Simulation summary

Q: What does HSE06 hybrid DFT give for an oxygen–hafnium divacancy in monoclinic HfO2 (charge -3, spin 1/2, on the O site with 3 Hf at a mean 2.08 Å, about C1 symmetry, nucleus: O with 3 Hf at 2.05 to 2.11 Å, 2.11 Å from the atom with the most spin)?
A: The atomic p spin population ρ_p (PAW sphere) is 0.008 electrons.